Simulation summary

- gallium(III) selenide (C2/m, no. 12), two-dimensional crystal, 1 monolayer: HISS calculated smallest direct gap 2.430 eV, hole mass (harmonic mean over directions) 0.360 m_e [experimental value: bulk Ga2Se3 (α, sphalerite, F-43m): smallest direct gap = 2.1 eV]
- Ba2GeSe4 (P21/m, no. 11), Fe_Ge defect, 1 out of 4: SOGGA (remark: doubtful: it includes the strain energy of another functional's geometry) substitution energy 1.02 eV
- (10-10)-oriented ScGaAl2O6 surface (P-3m1, no. 164), film thickness 8.2 Å: r2SCAN meta-GGA electron affinity 3.38 eV
- wolframite indium tantalate, Au_In defect, 1 out of 4: mBJ calculated widest gap near the Fermi level 2.534 eV, calculated gap between filled and empty levels 0.648 eV
- ordered MgMnTe0.5Se1.5 (Fmm2, no. 42): HSE06 hybrid DFT (remark: not the ground state; doubtful: it includes the strain energy of another functional's geometry) energy of mixing from MgMnTe2 and MgMnSe2 in the P-4m2 structure 10.31 meV/atom
- NaOsO3 (Pnma), (100) surface, 10.7 Å film: r²SCAN+rVV10 work function 5.22 eV
- Pb3SnS3Se (R3m, no. 160): DFT (PBEsol) elastic constant C44 50.61 GPa, Poisson's ratio (Hill average) 0.265, longitudinal speed of sound in a polycrystal 3.708 km/s, transverse speed of sound in a polycrystal 2.098 km/s, elastic Debye temperature 235.0 K
- SrLa2Sn2 (P4/mbm): AM05 density of states within about 0.2 eV of the Fermi level 0.800 states/eV per atom
- SnTi3O7 (P21/m, no. 11), Tl_Sn defect, 1 out of 4: DFT (PBEsol) net spin moment of the cell 1 μB, largest spin moment on one atom 0.158 μB
- Zr3NbTe8 (R-3m, no. 166), two-dimensional crystal, thickness of 2 layers: HSE06+D3(BJ) calculated band gap 0.00 eV
- Ga4BP5 (R3m), (11-20) surface, 7.4 Å film: optB86b-vdW electron affinity 4.42 eV
- Ta5Rh (Cmmm, no. 65): DFT (PBEsol) density of states within about 0.2 eV of the Fermi level 0.703 states/eV per atom, shear modulus (Hill average) 76.48 GPa, Young's modulus (Hill average) 206.2 GPa, Poisson's ratio (Hill average) 0.348, longitudinal speed of sound in a polycrystal 4.453 km/s, transverse speed of sound in a polycrystal 2.150 km/s
- CdZn5S3Se3 (Cm, no. 8), neutral S_Se defect (site 3 of 3), calculated in a cell of 36 atoms: HSE06 hybrid DFT calculated widest gap near the Fermi level 2.496 eV, calculated gap between filled and empty levels 2.496 eV
- GaAl5 (P-6m2, no. 187), Sn_Ga defect, 1 out of 4: MS-B86bl density of states within about 0.4 eV of the Fermi level 0.397 states/eV per atom
- Hg4Zn3Te7 (Cm, no. 8), neutral V_Te defect (site 2 of 7), calculated in a cell of 42 atoms: r²SCAN+D3(BJ)-ATM calculated gap between filled and empty levels 0.157 eV
- hP16-tungsten triboride, neutral V_W defect (site 1 of 2), boron-rich, 48 atoms/cell: AM05 (remark: doubtful: it includes the strain energy of another functional's geometry) formation energy 4.93 eV
- Sr2MgGa3Sn4 (C222), neutral Sn vacancy (site 2 of 3), 30-atom cell: r2SCAN meta-GGA density of states within about 0.4 eV of the Fermi level 0.339 states/eV per atom
- (10-10)-oriented Y6Ga2Al surface (P-62m, no. 189), film thickness 13.5 Å: HSE06 hybrid DFT (remark: doubtful: it includes the strain energy of another functional's geometry) surface energy 0.95 J/m²
- ordered Rb0.5K0.5Br0.5I0.5 (P4/mmm, no. 123), Se_I defect, 1 out of 8: r2SCAN meta-GGA net spin moment of the cell 0.996 μB, largest spin moment on one atom 0.510 μB
- BaSn2O3 (Imma, no. 74): r2SCAN meta-GGA formation energy -1.99 eV per atom
- L12 TaIr3 (Pm-3m, no. 221), Bi_Ta defect, 1 out of 8: HSE06 hybrid DFT substitution energy 4.41 eV
- (001)-oriented Ti2Ta2C3 surface (C2/m, no. 12), film thickness 5.2 Å: rMS-RPBEl (remark: doubtful: it includes the strain energy of another functional's geometry) surface energy 2.30 J/m²
- SrSc2Te4 (P21/m, no. 11), Ba_Sr defect, 1 out of 4: r2SCAN meta-GGA substitution energy -0.20 eV
- Ni3AgSn2Bi (Cm, no. 8): DFT (PBEsol) (remark: without LO-TO splitting) highest zone-center phonon frequency 246 cm⁻¹